Formula	Symmetry	Functional	E_f [eV/atom]
IrSrBaO4	Cmcm, #63	SevenNet-l3i5 (machine-learned potential)	-1.9